DFT results

With transition-state theory on rev-vdW-DF2//r2SCAN+rVV10, we obtain for the reaction O-H* + hexyne → O-(hexyne·H)* (hexyne = 3-hexyne) on amorphous TiO2 with 4.1 OH per nm² (1.46 nm² cell, gas at 10 Pa) (remark: this method missed its lab check on sticking probabilities; one patch of a glass that a learned potential made; the product can fall back, so it assumes a further step that takes 1 s; the saddle may be that of another motion) a base-10 logarithm of the per-site net rate in s⁻¹ at 150 °C, assuming no competing reactions of -3.0, a base-10 logarithm of the per-site net rate in s⁻¹ at 250 °C, assuming no competing reactions of -5.1, a base-10 logarithm of the per-site net rate in s⁻¹ at 350 °C, assuming no competing reactions of -6.7 and a base-10 logarithm of the per-site net rate in s⁻¹ at 450 °C, assuming no competing reactions of -7.9.

With transition-state theory on rev-vdW-DF2//r2SCAN+rVV10, we obtain for the reaction O-H* + Hf(NEtMe)4 → O-Hf(NEtMe)3* + HNEtMe (Hf(NEtMe)4 = tetrakis(ethylmethylamido)hafnium) at a full inhibitor layer of acetic acid (bound by AcOH + OH* → C2H3O2* + H2O; 3.4 per nm²), less one molecule per cell, on amorphous SiO$_2$ with 4.1 OH/nm² (A = 1.45 nm², P = 10 Pa) (remark: not checked against measurements; from a constrained structure, not a true saddle; one patch of a glass that a learned potential made; the separated products may be too high; the slab has a lower form; with estimated vibrations) a base-10 logarithm of the per-site net rate in s⁻¹ at 150 °C, assuming no competing reactions of -0.6, a base-10 logarithm of the per-site net rate in s⁻¹ at 250 °C, assuming no competing reactions of -2.0 and a base-10 logarithm of the per-site net rate in s⁻¹ at 350 °C, assuming no competing reactions of -3.0.

Calculations on the reaction BuNH2* → BuNH2 at a full inhibitor layer of butylamine (bound by BuNH2 + OH* → C4H10N* + H2O; 3.6 per nm²) on amorphous Al2O3 with 7.2 OH per nm² (1.11 nm² cell) with transition-state theory on ωB97M-V//r2SCAN+rVV10 (remark: r2SCAN+rVV10 missed its lab check on layers' densities and losses; no saddle was found; one patch of a glass that a learned potential made; other bonds change too; the loss may only thin the layer; the slab has a lower form) yield a base-10 logarithm of the per-site net rate in s⁻¹ at 150 °C, assuming no competing reactions of 3.3, a base-10 logarithm of the per-site net rate in s⁻¹ at 250 °C, assuming no competing reactions of 5.7, a base-10 logarithm of the per-site net rate in s⁻¹ at 350 °C, assuming no competing reactions of 7.4 and a base-10 logarithm of the per-site net rate in s⁻¹ at 450 °C, assuming no competing reactions of 8.6.

Calculations on the reaction MoCl5 → MoCl4* + Cl* at a full inhibitor layer of bis(dimethylamino)dimethylsilane (bound by SiMe2(NMe2)2 + H* → SiC4H12N* + C2H7N; 1.7 per nm²) on amorphous HfO$_2$ with 6.7 OH/nm² (A = 1.19 nm², P = 10 Pa) with transition-state theory on optB88-vdW//r2SCAN+rVV10 (remark: not checked against measurements; a higher saddle may lie on the way; a surface atom is drawn up, over an unknown barrier; an unconfirmed saddle; one patch of a glass that a learned potential made; the product can fall back, so it assumes a further step that takes 1 s; with estimated vibrations) yield a base-10 logarithm of the per-site net rate in s⁻¹ at 250 °C, assuming no competing reactions of 2.2, a base-10 logarithm of the per-site net rate in s⁻¹ at 400 °C, assuming no competing reactions of 0.7 and a base-10 logarithm of the per-site net rate in s⁻¹ at 550 °C, assuming no competing reactions of -1.8.